crystal & case & method & remark & energy of removal at the most favourable site found, using surface ligands where any are needed [eV] \\
\hline
Cl-terminated Si(100)-(2×1), one Cl per dimer atom, after substituting F for 3.4 Cl per nm² & removal of one surface atom as SiF2(g), surface unit cell of 1.18 nm² & rev-vdW-DF2//r2SCAN+rVV10 & not checked against measurements; an upper bound & 4.75 \\